Calculated properties

At the DFT-HSE06 level, Rb3PaU3Se8 (R-3m) shows a theoretical band gap of 0.67 eV. According to DFT-HSE06, C9H12ClN3O3Zn (P-1) has a theoretical band gap of 3.20 eV. According to DFT-HSE06, CaAtCl (C2/m) has a theoretical band gap of 4.43 eV. At the DFT-HSE06 level, RbLiAgBr3 (P2_1/m) shows a theoretical band gap of 3.89 eV. According to r2SCAN+rVV10, Tl2CdU2Se6 (C2/m) has a theoretical band gap of 0.00 eV. According to DFT-HSE06, FrAg4Cl7 (Immm) has a theoretical band gap of 0.00 eV. At the DFT-HSE06 level, RbKBe2Cl6 (C2/c) shows a theoretical band gap of 6.80 eV. According to DFT-HSE06, AuSnTe (Pmn2_1) has a theoretical band gap of 0.00 eV. According to DFT-HSE06, Bi2TaO5F (Pca2_1) has a theoretical band gap of 3.96 eV. At the DFT-HSE06 level, TlAgMg2S4 (I-42m) shows a theoretical band gap of 2.03 eV. At the DFT-HSE06 level, Cr2AsN (Pmmn) shows a theoretical band gap of 0.24 eV. At the r2SCAN+rVV10 level, Cs3Y2NpTe6 (C2/m) shows a theoretical band gap of 1.17 eV. At the DFT-HSE06 level, RbCo2Se3 (Cmcm) shows a theoretical band gap of 0.00 eV. At the DFT-HSE06 level, merwinite (tricalcium magnesium disilicate) shows a theoretical band gap of 6.81 eV. According to DFT-HSE06, La2UPuN6 (P21/c) has a theoretical band gap of 1.91 eV. According to DFT-HSE06, InBr3 (indium tribromide) (R-3) has a theoretical band gap of 3.81 eV. According to DFT-r2SCAN, NZP-type PbZr4(PO4)6 has a theoretical band gap of 4.86 eV. According to DFT-HSE06, C16H17ClO2Sn (Cc) has a theoretical band gap of 5.42 eV. At the DFT-HSE06 level, K2AgSnCl8 (P-1) shows a theoretical band gap of 1.62 eV. According to DFT-HSE06, BaLa2CuS4 (Cmcm) has a theoretical band gap of 0.00 eV. At the DFT-HSE06 level, Ni2V8O15 (C2/c) shows a theoretical band gap of 0.92 eV. At the DFT-HSE06 level, K3Ge2Nb3O13 (P-62m) shows a theoretical band gap of 3.96 eV. At the DFT-HSE06 level, Sr(BF4)2 (C2/m) shows a theoretical band gap of 10.70 eV. According to DFT-HSE06, Rb2NbCl4F2 (C2/m) has a theoretical band gap of 2.57 eV. At the DFT-HSE06 level, Sr3CoON2 (P4/mmm) shows a theoretical band gap of 2.17 eV. According to DFT-HSE06, Cs2CuU3O12 (R-3m) has a theoretical band gap of 0.00 eV. At the DFT-HSE06 level, C20H14O10Zn (P-1) shows a theoretical band gap of 3.50 eV. At the DFT-HSE06 level, Cd4OF6 (P42/nmc) shows a theoretical band gap of 3.70 eV. At the DFT-HSE06 level, Ga4AsP3 (P-43m) shows a theoretical band gap of 1.94 eV. Experimentally, GaP0.75As0.25 (alloy, F-43m) has a band gap of 2.12 eV (300 K, indirect, single-crystal epitaxial film, optical measurement). At the DFT-r2SCAN level, NbRuRhGa (I-4m2) shows a theoretical band gap of 0.00 eV. According to DFT-HSE06, Fe3OF5 (Pm) has a theoretical band gap of 1.03 eV. At the r2SCAN+U+rVV10 level, In3CrCl6 (R-3c) shows a theoretical band gap of 1.46 eV.